With r2SCAN, we obtain for interstitial H paired with a Li atom occupying an Al lattice site in aluminum nitride (q = -1) a QTAIM charge of a single N atom 1.9 Å away from the defect centre of -2.03 e, an avg. Bader charge (3 N sites, 2.1 Å from defect center) of -2.35 e, an avg. Bader charge (3 Al sites, 3.0 Å from defect center) of 2.40 e, an avg. Bader charge (5 Al sites, 3.1 Å from defect center) of 2.40 e, a QTAIM charge of a single N atom 3.2 Å away from the defect centre of -2.41 e and an avg. Bader charge (3 Al sites, 3.2 Å from defect center) of 2.39 e.